DFT results

Calculations on Mo_V (next to 4 Co, 6 Ga and 4 V) in V3Co2Ga2 [No. 166] (sublattice concentration 1/12) with BEEF-vdW yield a near-Fermi-level density of states (DOS, window half-width ≈ 0.4 eV) of 0.917 states/eV per atom, a spin polarization near the Fermi level of 19.10 %, a total spin moment per cell of 8.986 Bohr magnetons and a largest single-site spin moment (m_max) of 0.843 Bohr magnetons.
With r²SCAN, we obtain for Hf2VRh5 [No. 55] a near-Fermi-level density of states (DOS, window half-width ≈ 0.4 eV) of 0.652 states/eV per atom.
Calculations on V_Nb (q = 0) (site 2 of 7) in Nb13W3 [No. 38] (32-site supercell) with HSE06 yield a near-Fermi-level density of states (DOS, window half-width ≈ 0.4 eV) of 0.913 states/eV per atom.
With PBEsol, we obtain for H_i (q = 0) in CoNi3Ge2Si2 [No. 38] (32-site supercell) a near-Fermi-level density of states (DOS, window half-width ≈ 0.4 eV) of 0.236 states/eV per atom.
Calculations on Ga substituting for Pt in L12 CrPt3 [Pm-3m] (1 in 24) with HISS yield a near-Fermi-level density of states (DOS, window half-width ≈ 0.4 eV) of 0.420 states/eV per atom, a spin polarization near the Fermi level of 4.52 %, a total spin moment per cell of 30.86 Bohr magnetons and a largest single-site spin moment (m_max) of 3.493 Bohr magnetons.
With rVV10, we obtain for V_S (q = 0) (site 1 of 7) in Nb2Mo2S7Se [No. 6] (24-site supercell) a near-Fermi-level density of states (DOS, window half-width ≈ 0.4 eV) of 0.563 states/eV per atom.
With PBEsol, we obtain for Cr3Ir [No. 71] a near-Fermi-level density of states (DOS, window half-width ≈ 0.4 eV) of 1.154 states/eV per atom.
With PBEsol, we obtain for W_V in B2 VRu (sublattice concentration 1/16) a near-Fermi-level density of states (DOS, window half-width ≈ 0.4 eV) of 1.373 states/eV per atom.
Calculations on V5PtC2 [No. 71] with r2SCAN+rVV10 yield a near-Fermi-level density of states (DOS, window half-width ≈ 0.4 eV) of 0.828 states/eV per atom.
Calculations on Hf substituting for Ti in Ti2In5 [P4/mbm] (1 in 8) with BLYP yield a near-Fermi-level density of states (DOS, window half-width ≈ 0.4 eV) of 0.675 states/eV per atom.
Calculations on V_Mg (q = 0) (next to 2 Hf and 10 Mg) in CaMg14Hf [No. 187] (32-site supercell) with r²SCAN yield a near-Fermi-level density of states (DOS, window half-width ≈ 0.4 eV) of 0.537 states/eV per atom.
Calculations on La_Ba in BaAu3Si [No. 12] (sublattice concentration 1/6) with SOGGA yield a near-Fermi-level density of states (DOS, window half-width ≈ 0.4 eV) of 0.440 states/eV per atom.
Calculations on B substituting for C (site 6 of 6) in GeSiC3 [Cm] (1 in 18) with HSE06 yield a near-Fermi-level density of states (DOS, window half-width ≈ 0.4 eV) of 0.057 states/eV per atom.
Calculations on Mg_Bi (3-fold site) in Bi4As3 [No. 166] (sublattice concentration 1/16) with BEEF-vdW (remark: doubtful) yield a near-Fermi-level density of states (DOS, window half-width ≈ 0.4 eV) of 0.498 states/eV per atom.
Calculations on Pb substituting for Ga in SrAg3Ga2 [P6/mmm] (1 in 12) with HSE06 yield a near-Fermi-level density of states (DOS, window half-width ≈ 0.4 eV) of 0.391 states/eV per atom.
With PBEsol, we obtain for Ti_Sc in ScNb2Al [No. 123] (sublattice concentration 1/8) a near-Fermi-level density of states (DOS, window half-width ≈ 0.4 eV) of 0.870 states/eV per atom.
Calculations on V_Cu (q = 0) in ZrRh2Cu [No. 225] (32-site supercell) with PBEsol yield a near-Fermi-level density of states (DOS, window half-width ≈ 0.4 eV) of 0.682 states/eV per atom.
Calculations on TaW3Se6Te2 [No. 156] with LDA yield a near-Fermi-level density of states (DOS, window half-width ≈ 0.4 eV) of 0.247 states/eV per atom.
With AM05, we obtain for Mn5Si3-type pentatitanium trisilicide a near-Fermi-level density of states (DOS, window half-width ≈ 0.4 eV) of 0.725 states/eV per atom.
Calculations on Hf4CoBi2 [No. 140] with vdW-DF3-opt2 yield a near-Fermi-level density of states (DOS, window half-width ≈ 0.4 eV) of 0.784 states/eV per atom.
Calculations on YNi2Zn [No. 51] with r²SCAN yield a near-Fermi-level density of states (DOS, window half-width ≈ 0.4 eV) of 0.671 states/eV per atom.
Calculations on La substituting for Y in Y2Rh3Ge [R-3m] (1 in 8) with WC yield a near-Fermi-level density of states (DOS, window half-width ≈ 0.4 eV) of 0.523 states/eV per atom.
With HSE06, we obtain for Rh_Ir in CrFe4Ir [No. 216] (sublattice concentration 1/4) a near-Fermi-level density of states (DOS, window half-width ≈ 0.4 eV) of 0.581 states/eV per atom, a spin polarization near the Fermi level of -18.31 %, a total spin moment per cell of 65.29 Bohr magnetons and a largest single-site spin moment (m_max) of 3.617 Bohr magnetons.
With r²SCAN, we obtain for In substituting for Ga (12-fold site) in LaRhGa5 [P4/mmm] (1 in 20) a near-Fermi-level density of states (DOS, window half-width ≈ 0.4 eV) of 0.323 states/eV per atom.